Computed values

UCuP$_2$ (#139), arsenic atom occupying a phosphorus lattice site (AsP) (4-fold site), As doping level: 25% by HSE06 hybrid DFT => density of states within about 0.4 eV of the Fermi level 0.298 states/eV per atom, spin polarisation near the Fermi level 43.84 %, net spin moment of the cell 4.322 μB, largest spin moment on one atom 1.953 μB
Hf$_8$Si (#139), (1 0 0) surface, 13.9 Å slab by r2SCAN meta-GGA => density of states within about 0.2 eV of the Fermi level 0.905 states/eV per atom
ZnCr2Te4 (Fd-3m), neutral Cr vacancy, 28-atom cell by r2SCAN meta-GGA => mean outward shift of the defect site's first shell of neighbours 0.001 Å, largest shift of a host atom 0.155 Å
Mg5SSe4 (Immm), (010) surface, 5.4 Å film by rVV10 => ionization potential 5.53 eV